Calculated properties

Calculations on SnNbS2 (P63/mmc, #194) with r2SCAN, for the best-conducting or the mean polarisation yield a first plasmon energy Ep (best-conducting or mean polarisation) of 3.99 eV.
With a learned potential, on a structure that the potential relaxed and DFT didn't, we obtain for BiNiI (P4/nmm, #129) a V_MLIP (MLIP-relaxed geometry, not DFT-relaxed) of 25.41 Å3/atom, a formation energy from a machine-learning potential on its own relaxed structure without DFT relaxation of 0.061 eV atom⁻¹ and an energy relative to competing phases from a machine-learning potential, on a geometry optimized with the potential but not with DFT of 255 meV/atom.
Calculations on CaLa3Si2I4 (Pm) with r2SCAN meta-GGA yield a magnetic moment per atom of 0.00 μ_B/atom.
With HSE06+D3, we obtain for 4H-CdI2 an enthalpy of formation of -0.68 eV atom⁻¹. Experiment gives CdI2 (hexagonal) a formation enthalpy of -203.3 kJ/mol (298 K).
With r2SCAN+rVV10, we obtain for YInS3 (R3m, #160) a volume per atom of 25.3 Å3/atom.
Calculations on CsCd4As3 (P4/mmm, #123) with r2SCAN+rVV10 yield a crystal density of 6.14 g/cm^3, an energy above the lowest-energy combination of other phases of -12 meV/atom and a cohesive energy of the solid of 2.27 eV atom⁻¹.
Calculations on Li3Ge (Fm-3m, #225) with r2SCAN meta-GGA yield a width of the transparency window above the lowest plasmon of 0.91 eV, a width of the photon-energy interval showing hyperbolic behaviour of 0.00 eV, a CIELAB chroma C*ab of 69, a lightness L* of 73, an a* (CIE 1976 L*a*b*) of 33 and a b* of 61.
With PBEsol, harmonic, we obtain for UCo2B2 (I4/mmm, #139) a lowest Γ-point optical phonon frequency (PBEsol, negative if imaginary) of 167 cm⁻¹, a PBEsol wavenumber of the highest mode at q = 0 with no LO-TO correction of 538 cm⁻¹, a lowest cell-doubling zone-boundary phonon frequency from PBEsol (imaginary frequencies given as negative) of 94 cm⁻¹, a most negative phonon frequency (PBEsol, 0 if no imaginary modes) of 0 cm⁻¹, a highest phonon frequency calculated with PBEsol of 555 cm⁻¹ and a centroid of the PBEsol phonon density of states of 304 cm⁻¹.
With r2SCAN+rVV10, we obtain for In3AsTe2Br2 (P3m1, #156) a largest principal effective mass of holes of 14.57 m_e, a vertical energy spacing from the valence band edge to the next band below of 0.00 eV, a smallest vertical gap to the next band up among states near the conduction band edge of 0.63 eV, a smallest separation ΔE_min to the next band for near-edge hole states of 0.00 eV and an average in-plane electron effective mass of 0.10 m_e.
With an independent-particle absorption spectrum (r2SCAN, shifted to HSE06's gap), we obtain for CaAsO2Cl (P21/m, #11) a Δn at 589 nm of 0.176, a real part of the complex refractive index at 589 nm of 1.91 and a theoretical absorption onset relative to the band gap of 0.64 eV.
Calculations on CuMg2I5 (Cmcm, #63) with r2SCAN+rVV10 yield a crystal density of 4.63 g/cm^3, an energy above the lowest-energy combination of other phases of 36 meV/atom and a cohesive energy of the solid of 2.81 eV atom⁻¹.
With r2SCAN+rVV10, we obtain for Cd3MnS4 (P3m1, #156) a magnetic moment per atom of 0.00 μ_B/atom.
With r2SCAN+rVV10 with independent particles and HSE06's gap, at long wavelengths, we obtain for RbTaO2Cl2 (P4/mmm, #123) (gap: HSE06, wavelength: 589, thickness: 500) an independent-particle refractive index in the long-wavelength limit of 1.91 and an IPA birefringence Δn(0) in the static limit of 0.087.
Calculations on Tm2O2Se (P-3m1, #164) with HSE06 hybrid DFT (remark: 4f levels left out) yield a theoretical direct band gap of 3.18 eV.
With r2SCAN meta-GGA, we obtain for CaCu4Al (Cmmm, #65) a flat-surface solar absorptance of 23 %, a Q_LSP (−ε′/ε″) at 300 nm of 0.17, a spectral reflectance at 300 nm of 39 %, a daylight transmittance at a film thickness of 10 nm of 46 % and a reflectivity difference ΔR between polarisations at λ = 300 nm of 7 points.
Calculations on MgPdSb (P63mc, #186) with a learned potential, on a structure that the potential relaxed and DFT didn't yield a V_MLIP (MLIP-relaxed geometry, not DFT-relaxed) of 20.14 Å3/atom, a formation energy from a machine-learning potential on its own relaxed structure without DFT relaxation of -0.581 eV atom⁻¹ and an energy relative to competing phases from a machine-learning potential, on a geometry optimized with the potential but not with DFT of 104 meV/atom.